Simulation summary

1. YAG (Y3Al5O12) (Ia-3d), Zr on Y's site: r2SCAN with HSE06 band edges unpaired-spin count for q = +1 0.00, unpaired-spin count for q = 0 1, unpaired-spin count for q = -1 0.00
2. fibrous red P (P-1, #2), C_P center, site 2i at 0.04 0.1 0.35: r2SCAN+rVV10 with HSE06 band edges unpaired-spin count for q = 0 1, unpaired-spin count for q = -1 0.00
3. CaB4S7 (Pmn21), S on B's site, site 4b at 0.12 0.67 0.37: r2SCAN with HSE06 band edges (remark: further charges may be stable) unpaired-spin count for q = +3 0.00, unpaired-spin count for q = +2 1, unpaired-spin count for q = +1 0.00, unpaired-spin count for q = 0 1, unpaired-spin count for q = -1 0.00, unpaired-spin count for q = -3 0.00
4. SrCa2BiN (P4/mmm), C on N's site: r2SCAN+rVV10 with HSE06 band edges unpaired-spin count for q = 0 1, unpaired-spin count for q = -1 0.00
5. tetragonal WO3 (P-421m, #113), Cu_i center: r2SCAN with HSE06 band edges (remark: further charges may be stable; The perfect crystal gains by a distortion that a defect or a carrier set off in another calculation, so it is probably unstable at 0 K, and these numbers are for the undistorted form) unpaired-spin count for q = +3 0.00, unpaired-spin count for q = +2 1, unpaired-spin count for q = +1 0.00
6. tetragonal ordered In0.5Al0.5Sb (P-4m2, #115), Sb_Al center: r2SCAN+rVV10 with HSE06 band edges unpaired-spin count for q = +2 0.00, unpaired-spin count for q = +1 1, unpaired-spin count for q = 0 0.00
7. cubic ordered In0.875Ga0.125P (F-43m, #216), Mn_Ga center: r2SCAN+rVV10 with HSE06 band edges unpaired-spin count for q = 0 4, unpaired-spin count for q = -1 5
8. Ti3GeO8 (C222), interstitial H: r2SCAN with HSE06 band edges (remark: further charges may be stable) unpaired-spin count for q = +1 0.00, unpaired-spin count for q = 0 1
9. monoclinic Ta2O9Te2 (P21/c, #14), Ti_Ta center, site 4e at 0.37 0.0 0.6: r2SCAN with HSE06 band edges (remark: further charges may be stable) unpaired-spin count for q = +2 1, unpaired-spin count for q = 0 1, unpaired-spin count for q = -1 0.00, unpaired-spin count for q = -2 1
10. tetragonal Nb9O25P (I-4, #82), Mo_Nb center, site 8g at 0.11 0.22 -0.01: r2SCAN with HSE06 band edges (remark: further charges may be stable; By its imaginary polar vibration the perfect crystal would distort at 0 K, and these numbers are for the undistorted form; Its formation energy is below zero at every Fermi level, so either the crystal takes up this defect in bulk, or a competing phase that would limit it isn't listed) unpaired-spin count for q = +1 0.00, unpaired-spin count for q = 0 1
11. α-Zn2V2O7 (C2/c), V on Zn's site: r2SCAN with HSE06 band edges unpaired-spin count for q = +3 0.00, unpaired-spin count for q = +2 1, unpaired-spin count for q = +1 2, unpaired-spin count for q = 0 3
12. monoclinic BaSi7N10 (Pc, #7), V_N center, site 2a at 0.22 0.16 0.34: r2SCAN with HSE06 band edges (remark: further charges may be stable) unpaired-spin count for q = +3 0.00, unpaired-spin count for q = +2 1, unpaired-spin count for q = +1 0.00, unpaired-spin count for q = 0 1, unpaired-spin count for q = -1 0.00, unpaired-spin count for q = -2 1